formula  symmetry  case  functional  remark  result
bare Ru(0001)  -  MoCl5 adsorbed on a full inhibitor layer of acetylacetone (enol) (bound by Hacac → C5H7O2* + ½ H2; 2.5 per nm²), 1.57 nm² cell  transition-state theory on r2SCAN+rVV10  not checked against measurements; it binds more strongly between the inhibitors; the adsorbed precursor is ionized, so this holds only at about one per cell; with estimated vibrations  Arrhenius activation energy for molecular desorption (400 °C) 1.89 eV; lg(A/s⁻¹) for desorption of the undissociated molecule, T = 400 °C 16.8; log10 of the rate constant for non-dissociative desorption in s⁻¹ at 250 °C -1.4; log10 of the rate constant for non-dissociative desorption in s⁻¹ at 400 °C 2.7; log10 of the rate constant for non-dissociative desorption in s⁻¹ at 550 °C 5.3
gaseous [AlMe2(OAc)]2  -  -  PBE0-D3(BJ)  -  distance from the central Al to the ligand C atom 1.951 Å; distance from the central Al to the ligand O atom 1.843 Å; intrinsic atomic orbital charge on the central Al 1.22 e; Q_Bader of the central Al 2.43 e; M···M distance (M = central atom) 4.034 Å
BCC Mo(110)/BCC Mo(110) contact with a cubic (B1) TiN(001) interlayer 2 atomic layers thick  -  layers given from bottom to top, coincidence supercell of 7:5:7 surface cells, strain ≤ 2.6%, close-packed directions rotated by 9° then 9° from one crystal to the next  r2SCAN + Landauer transport  this method missed its lab check on sharp joins of pure metals; an idealized interface  RA 1.50 fΩ m²; average electron reflection coefficient 64.6 %; G/A (Landauer) 0.4298 ×10¹⁵ S/m²
tetragonal titanium trialuminide (TiAl₃)  I4/mmm, #139  Ni_Ti, rich conditions defined by equilibrium with the elemental solids or by vacancy formation energies falling to zero, other intermetallic or compound phases disregarded  RPBE on r2SCAN geometries  not checked against measurements  Ni impurity formation energy in the Ti-rich limit, referenced to bulk Ni 1.13 eV; Ni impurity formation energy in the Al-rich limit, referenced to bulk Ni -0.42 eV